| formula | case | method | remark | result |
|---|---|---|---|---|
| Pca2_1 Hf0.5Zr0.5O2(111) ferroelectric capacitor with Pt(111) electrodes under short-circuit boundary conditions | 10 cation planes thick, ordered alloy, fcc Pt strained to fit the film, abrupt single-domain model, polarization counted from cubic fluorite | r²SCAN+rVV10 | not checked against measurements; an electrode reconstructed | out-of-plane zero-field polarization of the structure in the film's middle (counted from cubic fluorite) 31.9 μC/cm²; electric displacement field in the film's middle 31.8 μC/cm²; out-of-plane strain in the film's middle (relative to the bulk at the same in-plane lattice) 0.0 % |
| shorted capacitor of polar (Pca21) Hf0.5Zr0.5O2 (001) on Ti-ended TiN(111) and under Ta(110) | 8 cation planes thick, ordered alloy, rock-salt TiN and bcc Ta strained to fit the film, abrupt single-domain model, polarization counted from cubic fluorite, polarized away from the top interface | r²SCAN+rVV10 | not checked against measurements; the film became distorted at an interface | out-of-plane zero-field polarization of the structure in the film's middle (counted from cubic fluorite) 48.7 μC/cm²; electric displacement field in the film's middle 46.9 μC/cm²; out-of-plane strain in the film's middle (relative to the bulk at the same in-plane lattice) 0.2 %; mean out-of-plane polar cation-anion offset in the bulk 0.29 Å |
| shorted parallel-plate capacitor made of (0001)-oriented WZ Al0.86B0.14N and (111)-oriented, nitrogen-terminated NbN electrodes | 8 cation planes thick, ordered alloy with zigzag chains of the rarer cation, rock-salt NbN strained to fit the film, single domain | r²SCAN+rVV10 | not checked against measurements; an electrode reconstructed; an interface reacted | out-of-plane zero-field polarization of the structure in the film's middle (counted from the layered hexagonal structure) 135.9 μC/cm²; electric displacement field in the film's middle 133.6 μC/cm²; out-of-plane strain in the film's middle (relative to the bulk at the same in-plane lattice) 0.1 % |
| a shorted capacitor of monoclinic (P21/c) ZrO2 (001) between Rh(110) electrodes | 8 cation planes thick, clamped to the polar phase's lattice, twofold axis a along the polar phase's long axis, fcc Rh strained to fit the film, abrupt single-domain model | r²SCAN+rVV10 | not checked against measurements | out-of-plane zero-field polarization of the structure in the film's middle (counted from cubic fluorite) 0.0 μC/cm²; electric displacement field in the film's middle 0.0 μC/cm²; out-of-plane strain in the film's middle (relative to the bulk at the same in-plane lattice) 0.5 % |
| shorted metal/AlN/metal structure ((0001)-oriented wurtzite film, Ru(0001) electrodes) | 8 cation planes thick, hcp Ru strained to fit the film, abrupt single-domain model, with 1/3 H added for each outermost cation at its top interface, polarized toward the top interface | r²SCAN+rVV10 | not checked against measurements | out-of-plane zero-field polarization of the structure in the film's middle (counted from the layered hexagonal structure) 135.4 μC/cm²; electric displacement field in the film's middle 135.7 μC/cm²; out-of-plane strain in the film's middle (relative to the bulk at the same in-plane lattice) 0.0 %; mean out-of-plane polar cation-anion offset in the bulk 0.59 Å |
| orthorhombic (Pca2_1) HfO2(001) ferroelectric capacitor with Mo(110) electrodes at zero bias | 8 cation planes thick, bcc Mo strained to fit the film, abrupt single-domain model, polarization counted from cubic fluorite, with 1/2 O added and 1/2 H added for each outermost cation at its top interface, polarized away from the top interface | r²SCAN+rVV10 | not checked against measurements | out-of-plane zero-field polarization of the structure in the film's middle (counted from cubic fluorite) 57.1 μC/cm²; electric displacement field in the film's middle 58.1 μC/cm²; out-of-plane strain in the film's middle (relative to the bulk at the same in-plane lattice) -0.2 %; mean out-of-plane polar cation-anion offset in the bulk 0.29 Å |
| Pca2_1 Hf0.5Zr0.5O2(111) ferroelectric capacitor with Rh(111) electrodes under short-circuit boundary conditions | 6 cation planes thick, ordered alloy, fcc Rh strained to fit the film, abrupt single-domain model, polarization counted from cubic fluorite, with 1/2 O removed and 1/2 F added for each outermost cation at its top interface, polarized away from the top interface | r²SCAN+rVV10 | not checked against measurements | out-of-plane zero-field polarization of the structure in the film's middle (counted from cubic fluorite) 35.3 μC/cm²; electric displacement field in the film's middle 36.7 μC/cm²; out-of-plane strain in the film's middle (relative to the bulk at the same in-plane lattice) -0.1 %; mean out-of-plane polar cation-anion offset in the bulk 0.17 Å |
| shorted parallel-plate capacitor made of (0001)-oriented WZ Ga0.67Sc0.33N and (001)-oriented, nickel-terminated NiAl electrodes | 8 cation planes thick, ordered alloy with zigzag chains of the rarer cation, CsCl-type NiAl strained to fit the film, abrupt single-domain model | r²SCAN+rVV10 | not checked against measurements | out-of-plane zero-field polarization of the structure in the film's middle (counted from the layered hexagonal structure) 113.3 μC/cm²; electric displacement field in the film's middle 112.0 μC/cm²; out-of-plane strain in the film's middle (relative to the bulk at the same in-plane lattice) -0.2 %; mean out-of-plane polar cation-anion offset in the bulk 0.58 Å |
| T-phase (P4mm) BaTiO3 (001) layer between two grounded Pt (001) contacts | 17 cation planes thick, ending in BaO, fcc Pt strained to fit the film, abrupt single-domain model, with Ca in place of all the outermost cations at its top interface, polarized away from the top interface | r²SCAN+rVV10 | not checked against measurements | out-of-plane zero-field polarization of the structure in the film's middle 36.8 μC/cm²; electric displacement field in the film's middle 37.1 μC/cm²; out-of-plane strain in the film's middle (relative to the bulk at the same in-plane lattice) 0.3 %; mean out-of-plane polar cation-anion offset in the bulk 0.14 Å |
| TiN/o-HfO2/TiN stack in short circuit ((001)-oriented Pca2_1 film, Ti-terminated (111) electrodes) | 8 cation planes thick, rock-salt TiN strained to fit the film, abrupt single-domain model, polarization counted from cubic fluorite, with 1/2 O removed and 1/2 F added for each outermost cation at its top interface, polarized toward the top interface | r²SCAN+rVV10 | not checked against measurements | out-of-plane zero-field polarization of the structure in the film's middle (counted from cubic fluorite) 53.1 μC/cm²; electric displacement field in the film's middle 52.8 μC/cm²; out-of-plane strain in the film's middle (relative to the bulk at the same in-plane lattice) -0.1 %; mean out-of-plane polar cation-anion offset in the bulk 0.29 Å |
| a shorted capacitor of polar (Pca21) Hf0.5Zr0.5O2 (001) between Ti(0001) electrodes | 8 cation planes thick, ordered alloy, hcp Ti strained to fit the film, abrupt single-domain model, polarization counted from cubic fluorite | r²SCAN+rVV10 | not checked against measurements; the film became distorted at an interface | out-of-plane zero-field polarization of the structure in the film's middle (counted from cubic fluorite) 50.4 μC/cm²; electric displacement field in the film's middle 49.1 μC/cm²; out-of-plane strain in the film's middle (relative to the bulk at the same in-plane lattice) 0.2 %; mean out-of-plane polar cation-anion offset in the bulk 0.29 Å |
| short-circuited Pt(111)/wurtzite Al0.67Sc0.33N(0001)/Pt(111) capacitor | 8 cation planes thick, ordered alloy with zigzag chains of the rarer cation, fcc Pt strained to fit the film, abrupt single-domain model, with Nb in place of the metal of the electrode's first plane at its top interface, polarized toward the top interface | r²SCAN+rVV10 | not checked against measurements; an electrode reconstructed | out-of-plane zero-field polarization of the structure in the film's middle (counted from the layered hexagonal structure) 105.3 μC/cm²; electric displacement field in the film's middle 104.9 μC/cm²; out-of-plane strain in the film's middle (relative to the bulk at the same in-plane lattice) -0.2 % |
| T-phase (P4mm) PbZr0.5Ti0.5O3 (001) layer between two grounded Cr (001) contacts | 17 cation planes thick, ending in PbO, ordered alloy, bcc Cr strained to fit the film, abrupt single-domain model | r²SCAN+rVV10 | not checked against measurements; a band edge is near the Fermi level in r2SCAN+rVV10, so carriers may spill into the film | out-of-plane zero-field polarization of the structure in the film's middle 86.6 μC/cm² |